Within PBEsol on HSE06 geometries, the complex formed by F incorporated on the O sublattice and a vacant O site in m-ZrO2 (charge 0, spin 1/2, on the O site with 4 Zr at a mean 2.21 Å and the O site with 3 Zr at a mean 2.09 Å, about C1 symmetry, nucleus: Zr with 6 O at 2.09 to 2.26 Å, 3.34 Å from the atom with the most spin) (remark: hardly checked against measurements for such a metal; the orbital term is left out, and may be large; the isotropic part lacks core polarization) is found to have a ⁹¹Zr anisotropic hyperfine coupling constant b (A∥ = a + 2b) of -6.56 MHz.